amorphous phase of InGaZnO$_4$ (3 K/ps quench), O atom (bonded to 1 In, 1 Ga and 1 Zn; 2.68 Å from the defect) at an O vacancy holding two H (charge 0; as two H on metals; the missing O was bonded to 3 In and 1 Zn; nearest metals Zn at 1.9 Å, In at 2.2 Å, In at 2.2 Å, In at 2.3 Å and Ga at 3.1 Å); r2SCAN meta-GGA (remark: not checked against measurements; a learned potential made the glass; with the core hole its sign may differ); O 1s XPS binding energy shift (initial-state approximation) referenced to the mean of all O sites in the defect-free film -0.15 eV; initial-state O 1s core-level shift (CLS) from the same atom's binding energy in the pristine structure -0.01 eV